{"compound": "clean Pt(111) surface", "system": "full inhibitor layer of acetylacetone (enol) (bound by Hacac → C5H7O2* + ½ H2), 1.67 nm² cell, 2.4 molecules per nm²", "method": "r2SCAN+rVV10", "remark": "the first product reacted further", "mean length of the C-Pt bonds to the surface [Å]": 2.14, "mean Bader charge of a molecule's largest adsorbed fragment [e]": 0.04, "change in the cell's dipole moment from the uninhibited surface (positive if its positive end points outward) [e Å]": 1.54}